Calculated properties

TiRh (P4/mmm), +3% uniaxial strain along [001], other dimensions held by PBEsol (remark: doubtful: the average over energy may be far from the value at the Fermi level itself, and can even change the other way) => density of states N(E) averaged over approximately E_F ± 0.2 eV 1.241 states/eV per atom
GaAlCo₄La₄ (#5), on the lattice of La4Ru4AlGa by HSEsol => density of states N(E) averaged over approximately E_F ± 0.2 eV 0.539 states/eV per atom
Ga₄ZnNi₃Sr₂ (#115) by HSE06 (remark: doubtful: it relaxed to a cell whose proportions differ from the given one's by over 8%) => density of states N(E) averaged over approximately E_F ± 0.2 eV 0.447 states/eV per atom
MoFeIr2 (P4/mmm), +2.4% uniaxial strain along [001] by mTASK => density of states N(E) averaged over approximately E_F ± 0.2 eV 0.574 states/eV per atom, average Fermi velocity 4.686 10⁵ m/s